Simulation summary

DFT (PBEsol) run on TiCuAl in No. 187 finished: computed band gap = 0.00 eV
hybrid DFT (HSE06) run on In5GaAs2Sb4 in C2, (100) surface, 20.1 Å film finished: computed band gap = 0.56 eV
WC run on Li2TiO3 in C2/c, (010) surface, 12.8 Å film finished: computed band gap = 1.89 eV
HISS run on AgAsS in No. 62 finished: computed band gap = 0.88 eV
HISS run on WNiSi in No. 62 finished: computed band gap = 0.00 eV
DFT (PBEsol) run on (110) ScHfIrCu surface in No. 216, 11.4 Å thick layer finished: computed band gap = 0.00 eV
HISS run on Y₆RhZn₅ in No. 65 finished: computed band gap = 0.00 eV
DFT (PBEsol) run on (0001) Ta₃W surface in No. 166, 5.6 Å thick layer finished: computed band gap = 0.00 eV
hybrid DFT (HSE06) run on Mn₃Ni in No. 194 finished: computed band gap = 0.00 eV
DFT (PBEsol) run on (111) Ti₃Ga surface in No. 221, 11.5 Å thick layer finished: computed band gap = 0.00 eV
hybrid DFT (HSE06) run on Cd₄HgS₄Se in No. 8 finished: computed band gap = 1.46 eV
HISS run on Mg2ZrRh in I4/mmm, (100) surface, 8.6 Å film finished: computed band gap = 0.00 eV
hybrid DFT (HSE06) run on DyFe₄Si₂ in No. 136 finished: computed band gap = 0.00 eV
BEEF-vdW run on (100) YRh₂GaSi surface in No. 129, 8.1 Å thick layer finished: computed band gap = 0.00 eV
DFT (LDA) run on (110) TiMnRuSn surface in No. 216, 8.7 Å thick layer finished: computed band gap = 0.00 eV
hybrid DFT (HSE06) run on (100) Sn₂HgS₃ surface in No. 139, 3.9 Å thick layer finished: computed band gap = 2.28 eV